{"compound": "YPtAl", "space_group": "Pnma", "system": "r2SCAN structure, axes b < a < c", "method": "HSE06", "v_F (Fermi-surface average) [×10⁵ m/s]": 5.85}
{"compound": "TaIr", "space_group": "Pmma", "system": "r2SCAN structure, axes b < c < a", "method": "PBEsol", "v_F (Fermi-surface average) [×10⁵ m/s]": 5.18}
{"compound": "ZrCuSn", "space_group": "Pnma", "system": "r2SCAN structure, axes b < a < c", "method": "LAK", "v_F (Fermi-surface average) [×10⁵ m/s]": 4.68}
{"compound": "MnP-type platinum monosilicide", "system": "structure optimized with r2SCAN, axes chosen so that c > a > b", "method": "LAK", "remark": "the lattice has imaginary phonons at 295 K in one or more functionals", "v_F (Fermi-surface average) [×10⁵ m/s]": 8.26}
{"compound": "L21 Rh2CuSn", "system": "after r2SCAN structural relaxation", "method": "PBEsol", "v_F (Fermi-surface average) [×10⁵ m/s]": 6.80}
{"compound": "BaAlGeF", "space_group": "P4/nmm", "system": "after r2SCAN structural relaxation", "method": "r2SCAN", "v_F (Fermi-surface average) [×10⁵ m/s]": 4.55}
{"compound": "C14 Laves phase Na2Ba", "system": "after r2SCAN structural relaxation", "method": "r2SCAN + SOC", "remark": "a lower, magnetic state may exist", "v_F (Fermi-surface average) [×10⁵ m/s]": 3.73}
{"compound": "BaAlGe", "space_group": "P-6m2", "system": "r2SCAN structure", "method": "r2SCAN + SOC", "remark": "the lattice has imaginary phonons at 295 K in one or more functionals", "v_F (Fermi-surface average) [×10⁵ m/s]": 5.34}
{"compound": "La3Ni2B2N3", "space_group": "I4/mmm", "system": "after r2SCAN structural relaxation", "method": "PBEsol", "v_F (Fermi-surface average) [×10⁵ m/s]": 5.19}
{"compound": "ZrNiAl", "space_group": "P-62m", "system": "after r2SCAN structural relaxation", "method": "PBEsol", "v_F (Fermi-surface average) [×10⁵ m/s]": 3.57}
{"compound": "Zr4CuP", "space_group": "P4/mcc", "system": "after r2SCAN structural relaxation", "method": "r2SCAN + SOC", "v_F (Fermi-surface average) [×10⁵ m/s]": 3.29}
{"compound": "yttrium tetraboride", "space_group": "P4/mbm", "system": "after r2SCAN structural relaxation", "method": "HSE06", "v_F (Fermi-surface average) [×10⁵ m/s]": 7.64}
{"compound": "CaNi2Si", "space_group": "P63/mmc", "system": "after r2SCAN structural relaxation", "method": "PBEsol", "v_F (Fermi-surface average) [×10⁵ m/s]": 6.10}
{"compound": "ZrVP", "space_group": "Pnma", "system": "structure optimized with r2SCAN, axes chosen so that c > a > b", "method": "LAK", "v_F (Fermi-surface average) [×10⁵ m/s]": 3.51}
{"compound": "ZrGeTe", "space_group": "P4/nmm", "system": "r2SCAN structure", "method": "r2SCAN", "v_F (Fermi-surface average) [×10⁵ m/s]": 7.56}
{"compound": "VIr3", "space_group": "Pm-3m", "system": "after r2SCAN structural relaxation", "method": "PBEsol", "v_F (Fermi-surface average) [×10⁵ m/s]": 6.39}
{"compound": "Li2CdSn", "space_group": "Fm-3m", "system": "after r2SCAN structural relaxation", "method": "LAK", "remark": "the lattice has imaginary phonons at 295 K in one or more functionals", "v_F (Fermi-surface average) [×10⁵ m/s]": 10.8}
{"compound": "rock-salt yttrium monoantimonide", "system": "after r2SCAN structural relaxation", "method": "r2SCAN + SOC", "remark": "without dispersion, so weakly bound layers or chains may lie too far apart", "v_F (Fermi-surface average) [×10⁵ m/s]": 7.05}
{"compound": "LaIrSi3", "space_group": "I4mm", "system": "r2SCAN structure", "method": "r2SCAN + SOC", "v_F (Fermi-surface average) [×10⁵ m/s]": 6.31}
{"compound": "LaCuSn", "space_group": "P63/mmc", "system": "after r2SCAN structural relaxation", "method": "PBEsol", "v_F (Fermi-surface average) [×10⁵ m/s]": 4.98}
{"compound": "C49-titanium disilicide", "system": "r²SCAN geometry, a < c < b setting", "method": "PBEsol", "v_F (Fermi-surface average) [×10⁵ m/s]": 4.82}
{"compound": "Ti2GaN", "space_group": "P63/mmc", "system": "after r2SCAN structural relaxation", "method": "r2SCAN", "v_F (Fermi-surface average) [×10⁵ m/s]": 4.44}
{"compound": "CaRh6As4", "space_group": "P-6m2", "system": "after r2SCAN structural relaxation", "method": "LAK", "v_F (Fermi-surface average) [×10⁵ m/s]": 3.56}
{"compound": "L12 PdCu3", "space_group": "Pm-3m", "system": "after r2SCAN structural relaxation", "method": "LAK", "v_F (Fermi-surface average) [×10⁵ m/s]": 8.79}